- Ta [Fm$\bar{3}$m, no. 225]: r2SCAN meta-GGA calculated density 16.08 g/cm^3, average nearest-neighbor distance 2.979 Å, length of lattice vector a 4.213 Å, avg. NN distance at the Ta site (12 neighbors) 2.979 Å [expt.: Ta (Im-3m): density 16.6 g/cm³ (bulk)]
- TiN$_{2}$ [Pnnm, no. 58]: MACE-MPA-0 (machine-learned potential) volume per atom 9.4 Å³/atom
- TiMo$_{7}$ [Cmmm, no. 65]: DFT-LDA density of states within about 0.2 eV of the Fermi energy 0.719 states/eV per atom
- EuAuBi [P6$_{3}$/mmc, no. 194]: r2SCAN meta-GGA calculated bandgap energy 0.00 eV
- TiIn [P4/mmm]: r2SCAN meta-GGA calculated density 7.050 g/cm^3, average nearest-neighbor distance 2.941 Å, avg. NN distance at the In site (8 neighbors) 2.941 Å
- CB$_{4}$Cl$_{6}$O [R3m, no. 160]: HSE06+D3 calculated E$_{g}$ (direct) 5.495 eV, reciprocal of the direction-averaged inverse hole effective mass 4.349 m_0
- TaCoSi [F$\bar{4}$3m, no. 216]: SevenNet-l3i5 (machine-learned potential) ΔE$_{f}$ -0.47 eV atom⁻¹
- InGaAsSb [P4/mmm, no. 123], pressure: 0.5 GPa: DFT-LDA volume per atom 22.3 Å³/atom
- CaMo$_{2}$O$_{4}$ [I4$_{1}$/amd, no. 141]: r2SCAN meta-GGA net magnetic moment μ 0.00 μB per atom
- HfPtS$_{4}$ [P1, no. 1]: TASK (remark: doubtful) reciprocal of the direction-averaged inverse hole effective mass 1.462 m_0
- MnGe2O5 [P-1]: MACE-MPA-0 (machine-learned potential) (remark: not the ground state; without LO-TO splitting) highest-frequency Γ mode without LO–TO splitting 762 cm-1
- MnFe6 [C2/m], +3% uniaxial strain along [010], other dimensions held: r2SCAN meta-GGA (remark: not the ground state; doubtful: it relaxed to a cell whose proportions differ from the given one's by over 8%) calculated bandgap energy 0.00 eV